Simulation summary

formula	symmetry	system	functional	result	expt.
CoRuNiAl	P4/nmm, tetragonal	superlattice, 1/1 stacking	LDA	density of states N(E) averaged over approximately E$_{F}$ ± 0.4 eV 1.217 states/eV per atom; spin polarisation near the Fermi level -19.48 %; largest local spin magnetic moment μ$_{spin}$ 1.054 μ_B	-
HfZrNi$_{2}$Si$_{4}$	P4mm, tetragonal	-	PBEsol	density of states N(E) averaged over approximately E$_{F}$ ± 0.4 eV 0.608 states/eV per atom	-
Hf$_{2}$Rh$_{3}$	I4/mmm, tetragonal	-	LDA	density of states N(E) averaged over approximately E$_{F}$ ± 0.4 eV 0.625 states/eV per atom	-
IrNi$_{4}$	I4/m, tetragonal	-	r²SCAN	density of states N(E) averaged over approximately E$_{F}$ ± 0.4 eV 1.163 states/eV per atom; spin polarisation near the Fermi level -41.77 %; largest local spin magnetic moment μ$_{spin}$ 0.792 μ_B	-
MgCdSc$_{4}$O$_{2}$	R$\bar{3}$m, rhombohedral	superlattice, 2/2 stacking	r²SCAN	density of states N(E) averaged over approximately E$_{F}$ ± 0.4 eV 0.576 states/eV per atom	-
TiMoCu	P4/nmm, tetragonal	-	PBEsol	density of states N(E) averaged over approximately E$_{F}$ ± 0.4 eV 0.574 states/eV per atom	-
L12-ordered CoPt$_{3}$	-	-	LDA (VWN)	density of states N(E) averaged over approximately E$_{F}$ ± 0.4 eV 1.370 states/eV per atom; spin polarisation near the Fermi level -41.37 %; largest local spin magnetic moment μ$_{spin}$ 1.866 μ_B	ordered moment = 1.64 μB (Cu3Au type, for Co, atomically ordered)
Ti4MnCr	Cmmm	1 + 1 superlattice	WC	density of states N(E) averaged over approximately E$_{F}$ ± 0.4 eV 1.528 states/eV per atom	-
NbPtSe3Te	P3m1	-	r2SCAN+D3(BJ)	density of states N(E) averaged over approximately E$_{F}$ ± 0.4 eV 0.343 states/eV per atom	-
Cu$_{2}$PdAuSn$_{2}$	P4/nmm, tetragonal	superlattice, 2/2 stacking	HSE03+SOC	density of states N(E) averaged over approximately E$_{F}$ ± 0.4 eV 0.289 states/eV per atom	-
PtCu$_{3}$	Pm$\bar{3}$m, cubic	-	r²SCAN	density of states N(E) averaged over approximately E$_{F}$ ± 0.4 eV 0.422 states/eV per atom	-
Hf$_{3}$Ti$_{3}$Au$_{2}$	Pmmm, orthorhombic	superlattice, 1/1 stacking	r²SCAN	density of states N(E) averaged over approximately E$_{F}$ ± 0.4 eV 0.890 states/eV per atom	-